gallium zinc oxide (amorphous, 5 Ga per 1 Zn), Ga atom (bonded to 4 O; 3.70 Å from the defect) at an O vacancy holding one H (charge -1; as H on metal; the missing O was bonded to 3 Ga; nearest metals Ga at 1.5 Å, Ga at 1.7 Å, Ga at 1.9 Å, Ga at 3.3 Å and Ga at 3.5 Å) by r2SCAN (remark: such values missed their lab check; a learned potential made the glass; metals trap two of the electrons, and in HSE06 such forms are almost never as stable as charge +1) -> C_Q(⁷¹Ga) 27.9 MHz, electric field gradient asymmetry parameter 0.50
LiF(100) slab, ligand transfer F* + Al(CH3)3 → CH3* + AlF(CH3)2, which hands CH3 to a top Li atom (originally bonded to 5 F), 1.18 nm² cell by rev-vdW-DF2//r2SCAN+rVV10 (remark: not checked against measurements) -> reactant adsorption energy before reaction (negative means binding) -0.97 eV